{"compound": "cubic RhVNb6", "space_group": "#200", "method": "DFT-r2SCAN", "mean atomic spin moment of vanadium including its induced spin density [μ_B]": 1.82}
{"compound": "orthorhombic MnBaO2Br", "space_group": "#63", "method": "r²SCAN+U", "effective mass of electrons [m0]": 2.60}
{"compound": "Ba3BiHf2O9", "space_group": "P-3m1", "method": "DFT-r2SCAN", "second-order elastic constant C11 [GPa]": 263, "second-order elastic constant C12 [GPa]": 87.4, "second-order elastic constant C13 [GPa]": 96.8, "second-order elastic constant C33 [GPa]": 251, "second-order elastic constant C44 [GPa]": 97.4, "second-order elastic constant C14 [GPa]": -14.9}
{"compound": "ErCmS3", "space_group": "Cmcm", "method": "DFT-r2SCAN", "effective mass of electrons [m0]": 0.58}
{"compound": "tetragonal InZn3Pd12", "space_group": "#123", "method": "DFT-r2SCAN", "electron occupation of the 4d subshell per palladium atom": 9.4, "normalized first moment of the occupied Pd 4d projected density of states about EF [eV]": -2.60, "electron occupation of the 3d subshell per zinc atom": 10, "normalized first moment of the occupied Zn 3d projected density of states about EF [eV]": -7.00, "electron occupation of the 5s subshell per indium atom": 1.1, "normalized first moment of the occupied In 5s projected density of states about EF [eV]": -6.14}
{"compound": "CaGa8", "space_group": "I4/mmm", "method": "DFT-r2SCAN", "mean atomic volume [A^3/atom]": 19}
{"compound": "hexagonal Ti3Zr3GeSi2", "space_group": "#189", "method": "DFT-r2SCAN", "mean net atomic charge of Zr from Bader analysis [e]": 1.18, "mean net atomic charge of Ti from Bader analysis [e]": 0.96, "mean net atomic charge of Ge from Bader analysis [e]": -2.21, "mean net atomic charge of Si from Bader analysis [e]": -2.10}
{"compound": "triclinic C18H13Cl2N3OS", "space_group": "#2", "method": "r²SCAN+rVV10", "electron density-of-states effective mass [m0]": 7.5, "effective density of states at the conduction band edge at 300 K [cm⁻³]": 5.2e+20, "E_CB2 − E_CB1 [eV]": 0.10, "effective hole mass [m0]": 33, "mdh* [m0]": 14, "NV (300 K) [cm⁻³]": 1.3e+21}
{"compound": "monoclinic ULa2K2Se6", "space_group": "#12", "method": "r²SCAN+rVV10", "mean net atomic charge of K from Bader analysis [e]": 0.82, "mean net atomic charge of La from Bader analysis [e]": 1.85, "mean net atomic charge of U from Bader analysis [e]": 2.01, "mean net atomic charge of Se from Bader analysis [e]": -1.22}
{"compound": "orthorhombic Zn5Pd6As", "space_group": "#71", "method": "DFT-r2SCAN", "mean Pd Bader volume [Å^3]": 16.6, "mean Zn Bader volume [Å^3]": 11.3, "mean As Bader volume [Å^3]": 15.3}
{"compound": "CsCl-type GdAl", "space_group": "Pm-3m", "method": "DFT-r2SCAN", "mean Gd Bader volume [Å^3]": 20.5, "mean Al Bader volume [Å^3]": 27.5}
{"compound": "Hf2Ni9Ga", "space_group": "P4/mmm", "method": "DFT-r2SCAN", "first-neighbor distance r(Ni–Ga) [angstrom]": 2.48, "first-neighbor distance r(Ni–Ni) [angstrom]": 2.48, "first-neighbor distance r(Hf–Ni) [angstrom]": 2.59}